| crystal | symmetry | method | result |
|---|---|---|---|
| ordered K1.5Na0.5Se | Ibam | r2SCAN+rVV10 shifted to the HSE06 gap | n(0) 1.89; electronic part of the relative permittivity (εel) 3.58; index of refraction n for 589 nm light 1.99; Δn(λ → ∞) 0.018; birefringence value (Δn) at λ = 589 nm 0.019; Abbe's number 11 |
| AcSc(BO3)2 | R-3 | r2SCAN shifted to the HSE06 gap | n(0) 1.78; electronic part of the relative permittivity (εel) 3.17; index of refraction n for 589 nm light 1.80; Δn(λ → ∞) 0.063; birefringence value (Δn) at λ = 589 nm 0.066; Abbe's number 58 |
| AuPaCl6 | P-1 | r2SCAN+rVV10 shifted to the HSE06 gap | n(0) 1.95; electronic part of the relative permittivity (εel) 3.81; index of refraction n for 589 nm light 2.02; Δn(λ → ∞) 0.159; birefringence value (Δn) at λ = 589 nm 0.181; Abbe's number 17 |
| Ca2CrZrO6 | P2_1/c | r2SCAN+U shifted to the HSE06 gap | n(0) 2.20; electronic part of the relative permittivity (εel) 4.85; index of refraction n for 589 nm light 2.38; Δn(λ → ∞) 0.114; birefringence value (Δn) at λ = 589 nm 0.199; E_onset (direct absorption, α = 1/μm) 2.55 eV |
| Sr2HgNpO6 | C2/m | r2SCAN shifted to the HSE06 gap | n(0) 2.14; electronic part of the relative permittivity (εel) 4.58; index of refraction n for 589 nm light 2.23; Δn(λ → ∞) 0.064; birefringence value (Δn) at λ = 589 nm 0.085; Abbe's number 17 |
| C9H16Cl2NO8Pr | P-1 | r2SCAN+rVV10 shifted to the HSE06 gap | n(0) 1.68; electronic part of the relative permittivity (εel) 2.81; index of refraction n for 589 nm light 1.70; Δn(λ → ∞) 0.153; birefringence value (Δn) at λ = 589 nm 0.169; Abbe's number 34 |
| CmPN2 | C2/c | r2SCAN shifted to the HSE06 gap | n(0) 2.52; electronic part of the relative permittivity (εel) 6.34; index of refraction n for 589 nm light 2.72; Δn(λ → ∞) 0.414; birefringence value (Δn) at λ = 589 nm 0.539; E_onset (direct absorption, α = 1/μm) 2.64 eV |
| Cs2RbKF4 | P2/m | r2SCAN shifted to the HSE06 gap | n(0) 1.48; electronic part of the relative permittivity (εel) 2.19; index of refraction n for 589 nm light 1.49; Δn(λ → ∞) 0.004; birefringence value (Δn) at λ = 589 nm 0.004; Abbe's number 81 |
| ThI2Br2 | C2/m | r2SCAN+rVV10 shifted to the HSE06 gap | n(0) 2.08; electronic part of the relative permittivity (εel) 4.32; index of refraction n for 589 nm light 2.16; Δn(λ → ∞) 0.151; birefringence value (Δn) at λ = 589 nm 0.189; Abbe's number 17 |
| NiFeTa4O12 | Cmmm | r2SCAN+U shifted to the HSE06 gap | n(0) 2.24; electronic part of the relative permittivity (εel) 5.03; index of refraction n for 589 nm light 2.33; Δn(λ → ∞) 0.097; birefringence value (Δn) at λ = 589 nm 0.113; E_onset (direct absorption, α = 1/μm) 2.93 eV |
| CuAlHfS4 | Imma | r2SCAN shifted to the HSE06 gap | n(0) 2.87; electronic part of the relative permittivity (εel) 8.21; index of refraction n for 589 nm light 3.05; Δn(λ → ∞) 0.188; birefringence value (Δn) at λ = 589 nm 0.103; E_onset (direct absorption, α = 1/μm) 1.16 eV |
| Cs2CePr2Se6 | C2/m | r2SCAN+rVV10 shifted to the HSE06 gap | n(0) 2.28; electronic part of the relative permittivity (εel) 5.18; index of refraction n for 589 nm light 2.57; Δn(λ → ∞) 0.211; birefringence value (Δn) at λ = 589 nm 0.427; E_onset (direct absorption, α = 1/μm) 2.29 eV |
| CsMgFe2Cl8 | P-1 | r2SCAN+U+rVV10 shifted to the HSE06 gap | n(0) 1.78; electronic part of the relative permittivity (εel) 3.16; index of refraction n for 589 nm light 1.83; Δn(λ → ∞) 0.041; birefringence value (Δn) at λ = 589 nm 0.052; E_onset (direct absorption, α = 1/μm) 1.59 eV |
| K2Li14Zr3O14 | Immm | r2SCAN shifted to the HSE06 gap | n(0) 1.76; electronic part of the relative permittivity (εel) 3.11; index of refraction n for 589 nm light 1.79; Δn(λ → ∞) 0.009; birefringence value (Δn) at λ = 589 nm 0.010; Abbe's number 43 |
| K2SnI2Br2 | C2/m | r2SCAN+rVV10 shifted to the HSE06 gap | n(0) 2.04; electronic part of the relative permittivity (εel) 4.17; index of refraction n for 589 nm light 2.17; Δn(λ → ∞) 0.125; birefringence value (Δn) at λ = 589 nm 0.196; Abbe's number 9.3 |
| Ag2TeS3 | Cc | r2SCAN shifted to the HSE06 gap | n(0) 2.75; electronic part of the relative permittivity (εel) 7.55; index of refraction n for 589 nm light 3.12; Δn(λ → ∞) 0.197; birefringence value (Δn) at λ = 589 nm 0.253; E_onset (direct absorption, α = 1/μm) 2.40 eV |
| NaEuBO3 | C2/m | r2SCAN shifted to the HSE06 gap | n(0) 1.78; electronic part of the relative permittivity (εel) 3.18; index of refraction n for 589 nm light 1.85; Δn(λ → ∞) 0.056; birefringence value (Δn) at λ = 589 nm 0.105; E_onset (direct absorption, α = 1/μm) 2.49 eV |
| Rb2Cu2PuS4 | C2/m | r2SCAN shifted to the HSE06 gap | n(0) 2.66; electronic part of the relative permittivity (εel) 7.06; index of refraction n for 589 nm light 1.77; Δn(λ → ∞) 0.832; birefringence value (Δn) at λ = 589 nm 1.282; E_onset (direct absorption, α = 1/μm) 1.22 eV |
| C15H15FN2O2 | P-1 | r2SCAN+rVV10 shifted to the HSE06 gap | n(0) 1.72; electronic part of the relative permittivity (εel) 2.96; index of refraction n for 589 nm light 1.76; Δn(λ → ∞) 0.256; birefringence value (Δn) at λ = 589 nm 0.289; Abbe's number 26 |
| Eu(ClO4)3 | P63/m | r2SCAN shifted to the HSE06 gap | n(0) 1.80; electronic part of the relative permittivity (εel) 3.24; index of refraction n for 589 nm light 2.55; Δn(λ → ∞) 0.124; birefringence value (Δn) at λ = 589 nm 0.992; E_onset (direct absorption, α = 1/μm) 2.09 eV |
| CsTl2MgCl5 | Immm | r2SCAN+rVV10 shifted to the HSE06 gap | n(0) 1.84; electronic part of the relative permittivity (εel) 3.40; index of refraction n for 589 nm light 1.89; Δn(λ → ∞) 0.051; birefringence value (Δn) at λ = 589 nm 0.057; Abbe's number 28 |
| CsRbCuAs | P21/m | r2SCAN+rVV10 shifted to the HSE06 gap | n(0) 2.49; electronic part of the relative permittivity (εel) 6.18; index of refraction n for 589 nm light 2.92; Δn(λ → ∞) 0.261; birefringence value (Δn) at λ = 589 nm 0.686; E_onset (direct absorption, α = 1/μm) 1.76 eV |
| ZnMnO3 | Pnma | r2SCAN+U shifted to the HSE06 gap | n(0) 2.30; electronic part of the relative permittivity (εel) 5.29; index of refraction n for 589 nm light 2.43; Δn(λ → ∞) 0.159; birefringence value (Δn) at λ = 589 nm 0.214; Abbe's number 12 |
| Na3Tl3CrO8 | R-3m | r2SCAN shifted to the HSE06 gap | n(0) 2.20; electronic part of the relative permittivity (εel) 4.83; index of refraction n for 589 nm light 2.45; Δn(λ → ∞) 0.348; birefringence value (Δn) at λ = 589 nm 0.656; E_onset (direct absorption, α = 1/μm) 2.01 eV |
| Cs4PoO5 | I4 | r2SCAN shifted to the HSE06 gap | n(0) 1.82; electronic part of the relative permittivity (εel) 3.31; index of refraction n for 589 nm light 1.88; Δn(λ → ∞) 0.108; birefringence value (Δn) at λ = 589 nm 0.139; E_onset (direct absorption, α = 1/μm) 3.03 eV |
| BaB2H6 | R3m | r2SCAN+rVV10 shifted to the HSE06 gap | n(0) 1.78; electronic part of the relative permittivity (εel) 3.18; index of refraction n for 589 nm light 1.82; Δn(λ → ∞) 0.060; birefringence value (Δn) at λ = 589 nm 0.062; Abbe's number 34 |
| YInSe2 | R3m | r2SCAN+rVV10 shifted to the HSE06 gap | n(0) 2.93; electronic part of the relative permittivity (εel) 8.58; index of refraction n for 589 nm light 3.48; Δn(λ → ∞) 0.208; birefringence value (Δn) at λ = 589 nm 0.376; E_onset (direct absorption, α = 1/μm) 2.31 eV |
| Li2ZnSiO4 | Pmn21 | r2SCAN shifted to the HSE06 gap | n(0) 1.66; electronic part of the relative permittivity (εel) 2.74; index of refraction n for 589 nm light 1.67; Δn(λ → ∞) 0.021; birefringence value (Δn) at λ = 589 nm 0.023; Abbe's number 63 |
| EuMg2OsH8 | P-3m1 | r2SCAN shifted to the HSE06 gap | n(0) 2.10; electronic part of the relative permittivity (εel) 4.39; index of refraction n for 589 nm light 2.22; Δn(λ → ∞) 0.023; birefringence value (Δn) at λ = 589 nm 0.052; E_onset (direct absorption, α = 1/μm) 2.48 eV |
| ordered PbTe0.5Se0.5 | R-3m | r2SCAN+rVV10 shifted to the HSE06 gap | n(0) 4.39; electronic part of the relative permittivity (εel) 19.3; index of refraction n for 589 nm light 6.77; Δn(λ → ∞) 0.026; birefringence value (Δn) at λ = 589 nm 0.242; E_onset (direct absorption, α = 1/μm) 1.21 eV |
| K2NiF5 | P4/mmm | r2SCAN+U shifted to the HSE06 gap | n(0) 1.49; electronic part of the relative permittivity (εel) 2.22; index of refraction n for 589 nm light 1.51; Δn(λ → ∞) 0.067; birefringence value (Δn) at λ = 589 nm 0.075; Abbe's number 33 |
| RbErZnS3 | Cmcm | r2SCAN+rVV10 shifted to the HSE06 gap | n(0) 2.16; electronic part of the relative permittivity (εel) 4.67; index of refraction n for 589 nm light 2.25; Δn(λ → ∞) 0.104; birefringence value (Δn) at λ = 589 nm 0.123; Abbe's number 19 |